First-principles data

Crystal & System & Functional & Remark & Result \\
\hline
5-layer stack of WS2 in AbA BcB CbC BaB AbA stacking & atomic planes listed from the bottom, A/B/C for anions and a/b/c for cations & r²SCAN+rVV10 & - & distance between neighboring atomic planes at the interface of layers 1 and 2 from the bottom 3.127 angstrom; distance between neighboring atomic planes at the interface of layers 2 and 3 from the bottom 3.126 angstrom; distance between neighboring atomic planes at the interface of layers 3 and 4 from the bottom 3.118 angstrom; distance between neighboring atomic planes at the interface of layers 4 and 5 from the bottom 3.134 angstrom \\
6L MoS2 (AbA/BcB/CaC/AbA/BcB/CaC) & atomic planes listed from the bottom, A/B/C for anions and a/b/c for cations & LDA & not checked against measurements & distance between neighboring atomic planes at the interface of layers 1 and 2 from the bottom 2.889 angstrom; distance between neighboring atomic planes at the interface of layers 2 and 3 from the bottom 2.893 angstrom; distance between neighboring atomic planes at the interface of layers 3 and 4 from the bottom 2.894 angstrom; distance between neighboring atomic planes at the interface of layers 4 and 5 from the bottom 2.894 angstrom; distance between neighboring atomic planes at the interface of layers 5 and 6 from the bottom 2.889 angstrom \\